Computed values

PBE+D3(BJ) predicts that a (11-20) slab of wurtzite CuCl (space group P63mc) (7.5 Å film) has a VBM depth below vacuum of 5.3 eV.
r²SCAN predicts that a (010) slab of HfSiO4 (space group Cmmm) (16.4 Å film) has an average nearest-neighbor distance of 1.842 Å, a film thickness measured between the outermost atomic centers of 15.45 Å and a minimum interatomic distance of 1.737 Å.
GGA-PBE gives a (11-20) slab of PbGe (space group R-3m) (6.9 Å film) (remark: doubtful: it includes the strain energy of another functional's geometry) a surface formation energy of 0.2 J m⁻².
PBE+D3(BJ) gives a Cr_Mo center (site 3 of 3) in WMo3S8 (space group Pmm2) (1 in 6) (remark: doubtful) a calculated largest gap near EF of 0.668 eV and a calculated HOMO-LUMO energy gap ΔEHL of 0.668 eV.